DFT results

At the hybrid DFT (HSE06) level, substitutional vanadium on the Al site in cubic InAl₃P₄ in P4̄3m (ordered alloy) shows a nearest-neighbour V–P distance, charge state +1 of 2.35 Å, a displacement of V from the lattice site in charge state +1 of 0.01 Å, a nearest-neighbour V–P distance, charge state 0 of 2.40 Å, a displacement of V from the lattice site in charge state 0 of 0.01 Å, a nearest-neighbour V–P distance, charge state -1 of 2.45 Å and a displacement of V from the lattice site in charge state -1 of 0.07 Å.